Formula & System & Functional & Interatomic separation r(Be-C) for the 4 C atoms closest to Be [Å] & Be–C bond-stretching stiffness for each of the 4 C atoms closest to Be [eV/Å²] \\
\hline
zinc-blende carborundum & Be replacing Si, charge state -2 & PBEsol & 1.89 & 3.0 \\